Calculated properties

| crystal | space group | system | method | specific surface energy [J m⁻²] |
|---|---|---|---|---|
| tetragonal GaNiZn | P42/mmc | (100)-oriented surface, no spin | r²SCAN | 1.23 |